Calculated properties

Nb3V3O8 in P21/m
functional: HSE06, on the structure from r²SCAN+U, of the electrons alone, at long wavelengths
refractive index in HSE06: 3.202
birefringence in HSE06: 1.430

Bi3CdGe3As5O24 in P3, temperature: 300
functional: HSE
lattice thermal conductivity in its best direction at 300 K by the Boltzmann equation in HSE06: 7.00 W/(m K)
mean lattice thermal conductivity with one isotope of each element at 300 K by the Boltzmann equation in HSE06: 5.58 W/(m K)
share of the heat-carrying phonons' scattering that is by four-phonon collisions at 300 K by the Boltzmann equation in HSE06: 6.0 %
free path beyond which half of the heat is carried at 300 K by the Boltzmann equation in HSE06: 16.2 nm
lattice thermal conductivity along a at 300 K by the Boltzmann equation in HSE06: 7.00 W/(m K)
lattice thermal conductivity along b at 300 K by the Boltzmann equation in HSE06: 7.00 W/(m K)

V2O5 in P42/mbc
functional: r²SCAN+U
density: 2.94 g/cm³
energy above competing phases: 22 meV/atom
experimental value: V2O5 (Pmmn): density 3.357 g/cm³

KAl3SnBiSb3 in P3m1
functional: r²SCAN
formation energy: -0.24 eV/atom

Be6SiO8 in Pnma
functional: r²SCAN
net magnetic moment: 0.00 μB/atom

LiY2AlB8 in Amm2
functional: GGA-PBEsol
density: 4.17 g/cm³
energy above competing phases: 32 meV/atom
states at Fermi level: 0.15 per eV per atom

ScHf2TaO8 in Immm
functional: PBE0
static dielectric constant: 29.2

Ga7GeO12 in R-3
functional: r²SCAN
bulk modulus: 201 GPa

PtSe in P42/mmc
functional: r²SCAN+D4
density: 10.62 g/cm³

Na4Tl4Al6Si6O24BrF in P2
functional: r²SCAN
calculated band gap: 4.01 eV

MgCd4S5 in I-4
functional: r²SCAN+rVV10
lattice thermal conductivity in its best direction at 300 K by the Boltzmann equation in r2SCAN: 7.32 W/(m K)

Zn3Si2O7 in P21, (103) surface
functional: r²SCAN
ionization energy: 7.27 eV

Na4Pd2O in P4/nmm, (111) face
functional: r²SCAN
surface energy: 0.53 J/m2

Zn3Ga4N6 in Pnnm
functional: r²SCAN
shear modulus: 37 GPa
Young's modulus: 96 GPa

Li2BeCl4 in Pnma
functional: r²SCAN
shear modulus: 16 GPa
Young's modulus: 40 GPa

Li4Ni3Ti2O9 in C2/m
functional: r²SCAN
formation energy: -2.28 eV/atom